Computed values

MgZn2Cd3S2Se4 (space group Cm) by HSE06 hybrid DFT -> energy of formation -0.91 eV/atom
Zr2AuAg (space group P4/mmm) by PET-OMat-S (machine-learned potential) -> lowest optical phonon at the zone centre (negative if imaginary) 78.63 cm⁻¹
Nb2Te3 (space group P21/m) by MS0 -> density of states within about 0.2 eV of the Fermi level 0.453 states/eV per atom
Ba2HfZrSn4O14 (space group C2) by WC (remark: doubtful: it includes the strain energy of another functional's geometry) -> energy of mixing from BaZrSn2O7 and BaHfSn2O7 in the C2 structure 0.122 meV/atom
Li2Cu2TiS4 (space group I-42m) by DFT (PBEsol) -> hole mass (harmonic mean over directions) 0.864 m_e, shear modulus (Hill average) 18.67 GPa, Young's modulus (Hill average) 49.29 GPa, elastic constant C11 97.53 GPa, elastic constant C12 29.91 GPa
CaRhGeSi2 (space group I4mm), (100) surface, 8.3 Å film by DFT (PBEsol) -> work function 4.03 eV
Tl2TeCl2Br4 (space group C2/m), (110) surface, 11.9 Å film by r2SCAN+rVV10 -> ionization energy 6.64 eV
BaMg6Ga4 (space group P-6m2), neutral antisite Mg on the Ga sublattice (9-fold site), 33-atom cell by DFT (PBEsol) -> density of states within about 0.4 eV of the Fermi level 0.351 states/eV per atom
InRhBr6 (space group C2), 2D form, 1 layer by r2SCAN+rVV10 -> electron affinity 4.69 eV
Ga2NP (space group R3m), Al substituting for Ga (next to 4 N), 1 in 16 by r2SCAN meta-GGA -> substitution energy -1.62 eV
MgZnSiO4 (space group C2/m), neutral Si vacancy, 28-atom cell by r2SCAN meta-GGA -> calculated widest gap near the Fermi level 2.753 eV, calculated gap between filled and empty levels 0.025 eV
Ba2SnPb3Te6 (space group Cm) by r2SCAN meta-GGA -> density 6.575 g/cm³, mean distance to the nearest neighbour 3.300 Å, lattice constant a 24.64 Å, lattice constant b 4.726 Å, lattice constant c 8.188 Å, β of the conventional cell 109.4 °
Zr2Nb2C3 (space group R-3m), neutral Zr vacancy, 28-atom cell by r2SCAN+SOC -> density of states within about 0.4 eV of the Fermi level 0.453 states/eV per atom
In3Ga2AlN6 (space group R3), substitutional Pb on the Ga site (site 1 of 2), 1 in 4 by r2SCAN meta-GGA -> net spin moment of the cell 0.906 μB, largest spin moment on one atom 0.194 μB
ordered MoSe0.5Te1.5 (space group Cm), 2D form, 2 layers by rVV10 (remark: doubtful) -> electron affinity 4.40 eV
LaSc2NO2(11-20) slab (space group P-3m1), 6.4 Å film by DFT (PBEsol) -> work function 2.55 eV
W3SeS4Te (space group Cm) by vdW-DF (remark: doubtful: it includes the strain energy of another functional's geometry) -> energy of formation -0.63 eV/atom
PbAl2ZrO6 (space group P-3m1) by r2SCAN+rVV10 -> energy of formation -2.79 eV/atom
Pb2Sn2Se2STe (space group Pmm2) by DFT (PBEsol) -> volume 27.8 Å³/atom
NiTeS2(11-20) slab (space group R-3m), 6.8 Å film by r2SCAN meta-GGA -> surface energy 0.44 J/m2
Ti2TaBi, thin (110)-oriented layer, about 12 Å thick, with P for the outermost Bi by r2SCAN meta-GGA -> density of states within about 0.2 eV of the Fermi level 0.811 states/eV per atom
CsSnSb (space group P3m1), substitutional Te on the Sb site, 1 in 9 by HSE06 hybrid DFT (remark: doubtful) -> net spin moment of the cell 0.500 μB, largest spin moment on one atom 0.040 μB
Sr2RuFeO6 (space group C2/m), neutral Ru vacancy, 40-atom cell, from the pure elements by GAM (remark: doubtful: it includes the strain energy of another functional's geometry) -> defect formation energy 4.25 eV
PtSnMoS6 (space group P312) by HSE12s -> calculated smallest direct gap 0.412 eV